Calculated properties

## orthorhombic Ca1 Mg1 O6 Sn2 (space group Imm2)
rigid-ion Morse (force field) results
Hill-averaged shear modulus G_H: 88.79 GPa
modulus of elasticity (Hill average): 227.3 GPa
frequency of the highest optical mode at Γ in the computed cell: 839.3 cm⁻¹
Hill-averaged Poisson ratio: 0.280
polycrystalline longitudinal sound velocity: 7.252 km s⁻¹
transverse elastic wave velocity in the polycrystal: 4.010 km s⁻¹

## rhombohedral Ga4 Hg1 P4 Se1 (space group R3m), biaxially strained by +0.75% in the (0001) plane
HSE results
remark: without LO-TO splitting
highest optical phonon frequency at Γ: 379 cm⁻¹

## dolomite-type BaB2SnO6
HSE results
mean atomic volume: 12.9 Å³/atom

## hexagonal Mn3 N1 (space group P6322)
optB88-vdW results
remark: not the ground state
electronic density of states near the Fermi level (within about 0.2 eV): 1.293 states/eV per atom
spin polarization around the Fermi energy: 16.40 %
maximum site-projected spin moment: 0.833 μ_B